formula  space group  system  method  result
monoclinic HfO2  P21/c  Ti on Hf's site next to Zr on Hf's site  hybrid DFT (HSE06)  binding energy (positive if they attract) (Ti_Hf(+1) + Zr_Hf(0) → Ti_Hf–Zr_Hf(+1)) -0.01 eV; binding energy (positive if they attract) (Ti_Hf(0) + Zr_Hf(0) → Ti_Hf–Zr_Hf(0)) 0.01 eV; binding energy (positive if they attract) (Ti_Hf(-1) + Zr_Hf(0) → Ti_Hf–Zr_Hf(-1)) 0.02 eV; binding energy (positive if they attract) (Ti_Hf(-2) + Zr_Hf(0) → Ti_Hf–Zr_Hf(-2)) 0.06 eV
monoclinic ZrO2  -  Ta_Zr–V_O center  PBE0  binding energy (positive if they attract) (Ta_Zr(+1) + v_O(+2) → Ta_Zr–v_O(+3)) -0.32 eV; binding energy (positive if they attract) (Ta_Zr(+1) + v_O(+1) → Ta_Zr–v_O(+2)) -0.07 eV; binding energy (positive if they attract) (Ta_Zr(+1) + v_O(0) → Ta_Zr–v_O(+1)) 0.34 eV; binding energy (positive if they attract) (Ta_Zr(0) + v_O(0) → Ta_Zr–v_O(0)) 0.55 eV; binding energy (positive if they attract) (Ta_Zr(0) + v_O(-1) → Ta_Zr–v_O(-1)) 0.65 eV